First-principles data

Crystal	Case	Theory	Remark	Oxygen K-edge photoabsorption onset (defined by σ reaching 0.25 Mb) [eV]	O K-edge absorption centroid position in the 528–548 eV window [eV]	O K-edge absorption peak energy (single peak) [eV]
amorphous InGaZnO4 (cooled at 3 K/ps)	mean spectrum of 8 random O atoms, defect-free, quenched sample 4, 1 eV broadening, energy scale calibrated to ZnO's measured peak	LAK with a full core hole on r2SCAN geometries	such values missed their lab check; a learned potential made the glass	532.18	538.53	534.2